First-principles data

When monoclinic InGa$_5$P$_6$ (#8) is calculated with PBEsol (remark: without LO-TO splitting), the ω$_{max}$(Γ) is 385 1/cm. When rhombohedral In$_5$P$_3$As$_2$ (#160) is calculated with PBEsol (remark: without LO-TO splitting), the ω$_{max}$(Γ) is 322 1/cm. We ran MACE-MPA-0 (machine-learned potential) on tetragonal CsFe$_2$SiAs (#107) (remark: without LO-TO splitting) and found that its ω$_{max}$(Γ) is 333 1/cm. When tetragonal InGa$_2$Bi$_3$ (#119) is calculated with PET-OMat-S (machine-learned potential) (remark: without LO-TO splitting), the ω$_{max}$(Γ) is 170 1/cm. When Hg4ZnSeTe4 (R3m) is calculated with PET-OMat-S (machine-learned potential) (remark: without LO-TO splitting), the ω$_{max}$(Γ) is 168 1/cm. When tetragonal CoCu$_2$ (#139) is calculated with PBEsol (remark: without LO-TO splitting), the ω$_{max}$(Γ) is 258 1/cm. We ran PBE on monoclinic Sc$_5$InN$_6$ (#12) (remark: without LO-TO splitting) and found that its ω$_{max}$(Γ) is 606 1/cm. When monoclinic WMo$_6$ (#12) is calculated with EAM (force field) (remark: without LO-TO splitting), the ω$_{max}$(Γ) is 281 1/cm.